Calculations on rock salt silver monofluoride in Fm$\bar{3}$m, no. 225 (under uniaxial strain of +2.4% in the [001] direction, other dimensions fixed) with optB88-vdW yield an energy relative to the unstrained cell of 2.092 meV/atom and a uniaxial stress, positive in tension of 1.785 GPa.
With MACE-MPA-0 (machine-learned potential), we obtain for Ag$_3$Cu$_3$AlSn intermetallic in Pm, no. 6 ((001)-plane biaxial strain: +1.2%) an energy relative to the unstrained cell of 0.704 meV/atom and a mean in-plane stress, positive in tension of 0.611 GPa.